Simulation summary

a collision-limit estimate on r²SCAN-D4//PBE0-D3(BJ) gives the gas-phase reaction InH2(NMe2) → InH(NMe2) + H (remark: not checked against measurements) an upper limit of log10 k∞ (k∞ in s⁻¹) at 200 °C of -15.0, an upper limit of log10 k∞ (k∞ in s⁻¹) at 300 °C of -9.4 and an upper limit of log10 k∞ (k∞ in s⁻¹) at 400 °C of -5.5.
a collision-limit estimate on ωB97M-V//PBE0-D3(BJ) predicts that the gas-phase reaction TeCl(NEtMe) → TeCl + NEtMe (remark: not checked against measurements; spin-orbit coupling is treated only roughly) has an upper limit of log10 k∞ (k∞ in s⁻¹) at 200 °C of -1.9, an upper limit of log10 k∞ (k∞ in s⁻¹) at 300 °C of 1.7 and an upper limit of log10 k∞ (k∞ in s⁻¹) at 400 °C of 4.2.
a collision-limit estimate on ωB97M-V//PBE0-D3(BJ) gives the gas-phase reaction Zr(NEt2)(OMe)3 → Zr(NEt2)(OMe)2 + OMe (remark: not checked against measurements) an upper limit of log10 k∞ (k∞ in s⁻¹) at 200 °C of -32.2, an upper limit of log10 k∞ (k∞ in s⁻¹) at 300 °C of -23.2 and an upper limit of log10 k∞ (k∞ in s⁻¹) at 400 °C of -16.8.
a collision-limit estimate on PBE0-D3(BJ) predicts that the gas-phase reaction Ti(NMe2)3(NSi2H6) → Ti(NMe2)3 + NSi2H6 (NSi2H6: disilylamido) (remark: not checked against measurements) has an upper limit of log10 k∞ (k∞ in s⁻¹) at 200 °C of -25.8, an upper limit of log10 k∞ (k∞ in s⁻¹) at 300 °C of -17.8 and an upper limit of log10 k∞ (k∞ in s⁻¹) at 400 °C of -12.3.